Simulation summary

| formula | space group | system | method | remark | density of states within about 0.4 eV of the Fermi energy [states/eV per atom] |
|---|---|---|---|---|---|
| rhombohedral Rh2NiAl4 | R-3m, #166 | - | r²SCAN+rVV10 | - | 0.303 |
| Pd2Ge | I4/mmm | neutral Ge vacancy, 24-atom cell | HSE06 | - | 0.260 |
| monoclinic Sr4Mg4GaSn3 | Pm, #6 | - | LAK | - | 0.300 |
| monoclinic NbSe4 | C2/c, #15 | substitutional Ta on the Nb site (Ta_Nb), 1 in 6 | MVS | doubtful: the cells may differ in a second way, such as a distortion that only some of them made, so their differences needn't come from the stated change | 0.193 |